RPBE run on Ni₂Si (space group No. 62), Ti dopant on a Ni site, the 4c Ni site whose nearest neighbor is Si at 2.32 Å (remark: not checked against measurements) finished: relative formation energy of Ti (most stable site = 0) under extreme Ni-rich conditions, at which a native defect forms at no energy cost = 1.17 eV, relative formation energy of Ti (most stable site = 0) under extreme Si-rich conditions, at which a native defect forms at no energy cost = 0.00 eV, formation energy above that of the most favorable Ti site, for chemical potentials at the middle of their allowed range = 0.00 eV
DFT-r2SCAN run on CuAl (space group No. 12), Ti dopant on an Al site, the 4i Al site whose nearest neighbor is Cu at 2.43 Å, cell with β = 125° (remark: not checked against measurements) finished: relative formation energy of Ti (most stable site = 0) under extreme Cu-rich conditions, at which a native defect forms at no energy cost = 0.00 eV, relative formation energy of Ti (most stable site = 0) under extreme Al-rich conditions, at which a native defect forms at no energy cost = 0.43 eV, formation energy above that of the most favorable Ti site, for chemical potentials at the middle of their allowed range = 0.00 eV
RPBE run on Mo₃Si (space group No. 223), Ti dopant on a Mo site (remark: not checked against measurements) finished: relative formation energy of Ti (most stable site = 0) under extreme Mo-rich conditions, at which a native defect forms at no energy cost = 0.21 eV, relative formation energy of Ti (most stable site = 0) under extreme Si-rich conditions, at which a native defect forms at no energy cost = 0.00 eV, formation energy above that of the most favorable Ti site, for chemical potentials at the middle of their allowed range = 0.00 eV
DFT-r2SCAN run on ZrSi₂ (space group No. 63), Ti dopant on a Si site, the 4c Si site whose nearest neighbor is Si at 2.60 Å (remark: not checked against measurements; it's magnetic in only some functionals) finished: relative formation energy of Ti (most stable site = 0) under extreme Zr-rich conditions, at which a native defect forms at no energy cost = 0.82 eV, relative formation energy of Ti (most stable site = 0) under extreme Si-rich conditions, at which a native defect forms at no energy cost = 5.15 eV, formation energy above that of the most favorable Ti site, for chemical potentials at the middle of their allowed range = 2.80 eV
DFT-r2SCAN run on CoSi (space group No. 198), Ti dopant on a Si site (remark: not checked against measurements) finished: relative formation energy of Ti (most stable site = 0) under extreme Co-rich conditions, at which a native defect forms at no energy cost = 0.00 eV, relative formation energy of Ti (most stable site = 0) under extreme Si-rich conditions, at which a native defect forms at no energy cost = 0.13 eV, formation energy above that of the most favorable Ti site, for chemical potentials at the middle of their allowed range = 0.00 eV
DFT-PBEsol run on Al3Zr (space group I4/mmm), Ti on Zr's site, D023 structure (remark: not checked against measurements) finished: relative formation energy of Ti (most stable site = 0) under extreme Al-rich conditions, at which a native defect forms at no energy cost = 0.00 eV, relative formation energy of Ti (most stable site = 0) under extreme Zr-rich conditions, at which a native defect forms at no energy cost = 0.69 eV, formation energy above that of the most favorable Ti site, for chemical potentials at the middle of their allowed range = 0.00 eV
DFT-PBEsol run on NiAl (space group Pm-3m), Ti on Al's site (remark: not checked against measurements) finished: relative formation energy of Ti (most stable site = 0) under extreme Ni-rich conditions, at which a native defect forms at no energy cost = 0.00 eV, relative formation energy of Ti (most stable site = 0) under extreme Al-rich conditions, at which a native defect forms at no energy cost = 0.00 eV, formation energy above that of the most favorable Ti site, for chemical potentials at the middle of their allowed range = 0.00 eV
DFT-PBEsol run on RuSi (space group No. 221), Ti dopant on a Si site (remark: not checked against measurements) finished: relative formation energy of Ti (most stable site = 0) under extreme Ru-rich conditions, at which a native defect forms at no energy cost = 0.00 eV, relative formation energy of Ti (most stable site = 0) under extreme Si-rich conditions, at which a native defect forms at no energy cost = 0.73 eV, formation energy above that of the most favorable Ti site, for chemical potentials at the middle of their allowed range = 0.00 eV
DFT-PBEsol run on Al₃Nb (space group No. 139), Ti dopant on an Al site, the 4d Al site, D022 structure (remark: not checked against measurements) finished: relative formation energy of Ti (most stable site = 0) under extreme Al-rich conditions, at which a native defect forms at no energy cost = 3.58 eV, relative formation energy of Ti (most stable site = 0) under extreme Nb-rich conditions, at which a native defect forms at no energy cost = 0.41 eV, formation energy above that of the most favorable Ti site, for chemical potentials at the middle of their allowed range = 1.53 eV
DFT-r2SCAN run on Ni₂Al₃ (space group No. 164), Ti dopant on a Ni site (remark: not checked against measurements) finished: relative formation energy of Ti (most stable site = 0) under extreme Ni-rich conditions, at which a native defect forms at no energy cost = 2.51 eV, relative formation energy of Ti (most stable site = 0) under extreme Al-rich conditions, at which a native defect forms at no energy cost = 1.52 eV, formation energy above that of the most favorable Ti site, for chemical potentials at the middle of their allowed range = 2.01 eV
DFT-r2SCAN run on TaSi₂ (space group No. 180), Ti dopant on a Ta site (remark: not checked against measurements) finished: relative formation energy of Ti (most stable site = 0) under extreme Ta-rich conditions, at which a native defect forms at no energy cost = 0.76 eV, relative formation energy of Ti (most stable site = 0) under extreme Si-rich conditions, at which a native defect forms at no energy cost = 0.00 eV, formation energy above that of the most favorable Ti site, for chemical potentials at the middle of their allowed range = 0.00 eV
RPBE run on NiSi₂ (space group No. 225), Ti interstitial defect (remark: not checked against measurements; the real crystal may never be dilute in its defects) finished: relative formation energy of Ti (most stable site = 0) under extreme Ni-rich conditions, at which a native defect forms at no energy cost = 0.09 eV, relative formation energy of Ti (most stable site = 0) under extreme Si-rich conditions, at which a native defect forms at no energy cost = 0.00 eV, formation energy above that of the most favorable Ti site, for chemical potentials at the middle of their allowed range = 0.00 eV
RPBE run on VSi₂ (space group No. 180), Ti dopant on a vanadium site (remark: not checked against measurements) finished: relative formation energy of Ti (most stable site = 0) under extreme V-rich conditions, at which a native defect forms at no energy cost = 0.12 eV, relative formation energy of Ti (most stable site = 0) under extreme Si-rich conditions, at which a native defect forms at no energy cost = 0.00 eV, formation energy above that of the most favorable Ti site, for chemical potentials at the middle of their allowed range = 0.00 eV
DFT-PBEsol run on RhSi (space group No. 62), Ti dopant on a Rh site (remark: not checked against measurements) finished: relative formation energy of Ti (most stable site = 0) under extreme Rh-rich conditions, at which a native defect forms at no energy cost = 3.34 eV, relative formation energy of Ti (most stable site = 0) under extreme Si-rich conditions, at which a native defect forms at no energy cost = 0.00 eV, formation energy above that of the most favorable Ti site, for chemical potentials at the middle of their allowed range = 0.33 eV
DFT-PBEsol run on IrAl (space group No. 221), Ti dopant on an Al site (remark: not checked against measurements) finished: relative formation energy of Ti (most stable site = 0) under extreme Ir-rich conditions, at which a native defect forms at no energy cost = 0.00 eV, relative formation energy of Ti (most stable site = 0) under extreme Al-rich conditions, at which a native defect forms at no energy cost = 0.00 eV, formation energy above that of the most favorable Ti site, for chemical potentials at the middle of their allowed range = 0.00 eV